formula	symmetry	system	functional	remark	result
hydroxylated bixbyite In2O3(111), with 3.4 bridging OH per nm²	-	surface O atom (bonded to 2 In, and to Hf of the adsorbate; 0.8 Å below the adsorbate-free surface's top heavy atom) beside reacted HfCl4 (split into Cl3Hf (on In and O) and Cl (on In)), coverage 0.56 per nm²	r²SCAN ΔSCF on r²SCAN+rVV10 geometries	its lab check passed, but had no case like this; other products may be lower	O 1s binding energy (referenced to the vacuum level of the adsorbate-free surface, calibrated to one measured line) 534.37 eV; O 1s BE shift from the substrate signal 0.50 eV; initial-state component of the O 1s binding energy shift with respect to the substrate line 0.45 eV; core-hole screening contribution to the O 1s BE shift relative to the substrate signal 0.05 eV
a-InGaZnO (In:Ga:Zn = 1:1:4)	-	O atom (bonded to 1 Ga and 3 Zn; 2.45 Å from the defect) at an O vacancy holding two H (charge 0; as two H on metals; the missing O was bonded to 2 In and 2 Zn; nearest metals In at 2.0 Å, Zn at 2.1 Å, Zn at 2.2 Å, In at 2.9 Å and Ga at 3.1 Å)	r2SCAN	not checked against measurements; a learned potential made the glass; with the core hole its sign may differ	initial-state ΔBE(O 1s) vs. the O mean in the defect-free film 0.20 eV; initial-state O 1s core-level binding energy shift relative to the same atom in the defect-free structure 0.27 eV
monoclinic HfO<sub>2</sub>(-111) hydroxylated with 2.3 nm⁻² terminal and 2.3 nm⁻² bridging OH, then with 4.6 nm⁻² of the OH exchanged for F	-	one impact of a neutral 25 eV Ar atom, incident along the normal, on a line that passes 1.81 Å from O 0.2 Å below the top and 0.91 Å from O 1.0 Å below the top, slab at 0 K, depths below the host's highest atom, negative above it	r²SCAN molecular dynamics	one trajectory, not a mean	r(projectile–nearest atom) at t = 45.9 fs 2.13 Å; r(projectile–nearest atom) at t = 87.1 fs 2.38 Å; r(projectile–nearest atom) at t = 120 fs 3.11 Å; r(projectile–nearest atom) at t = 135 fs 3.26 Å; r(projectile–nearest atom) at t = 165 fs 3.36 Å
gallium(III) nitride (GaN)	-	Mn–Si defect pair (Mn<sub>Ga</sub>–Si<sub>Ga</sub>), in its lowest form at each charge	HSE06	not checked against measurements	ΔE<sub>f</sub> (q = 0) at a hydrostatic volume change ΔV/V<sub>0</sub> = -1.5% -28 meV; ΔE<sub>f</sub> (q = 0) at a hydrostatic volume change ΔV/V<sub>0</sub> = +1.5% 25 meV; formation energy at -2% (001) biaxial strain relative to the unstrained crystal, q = 0 -93 meV; formation energy at +2% (001) biaxial strain relative to the unstrained crystal, q = 0 50 meV; ΔE<sub>form</sub> (-1% strain, uniaxial stress ∥ [100], q = 0, most stable orientation) -14 meV; ΔE<sub>form</sub> (+1% strain, uniaxial stress ∥ [100], q = 0, most stable orientation) 10 meV
reaction Ir(cod)(Cp)* → Ir(cod)* + (Cp)* on Ir(111) precovered with 5.6 NH per nm²	-	1.61 nm² cell, cod: 1,5-cyclooctadiene	harmonic transition-state theory on optB88-vdW//rev-vdW-DF2	the same calculation in rev-vdW-DF2 missed its lab check on clean surfaces' barriers; the layer has a lower arrangement that the search missed; the search may have missed a lower arrangement of the layer; the saddle is mainly another motion than the bond's breaking; may be too fast, as any rise to the separated fragments isn't counted	log10 of the forward rate coefficient in s⁻¹ at 200 °C -4.3; log10 of the forward rate coefficient in s⁻¹ at 300 °C -1.3; log10 of the forward rate coefficient in s⁻¹ at 400 °C 0.9; log10 of the unblocked reaction probability per gas-surface encounter at 300 °C (no blocking by the layer) -8.8
a single Ge adatom on monolayer MoTe2	-	-	transition-state theory on r²SCAN+rVV10	this method missed its lab check on barriers; functionals disagree on its spin; only a scale, as the barrier is under 3 kT	adatom hop rate per path along the easy diffusion direction at 250 °C 1.6e+10 s⁻¹; adatom hop rate per path along the easy diffusion direction at 400 °C 3.2e+10 s⁻¹
transition state of the gas-phase reaction Ru(acac)2(CO)2 + C6H5OH → Ru(OC6H5)(acac)(CO)2 + Hacac	-	singlet path; second reactant: a molecular model of a phenolic hydroxyl; surface modeled: an oxidised carbon mask, or a resist; Hacac: acetylacetone (enol), acac: acetylacetonate	ωB97X-D3(BJ)	-	forming H–O bond length 1.13 Å; Mayer bond order of the forming H-O bond 0.66
tantalum monocarbide (TaC)	Fm-3m	freestanding 1.34-nm-thick (100)-oriented thin film, 6 atomic layers	r2SCAN	-	density of states at the Fermi level 0.252 states/(eV atom)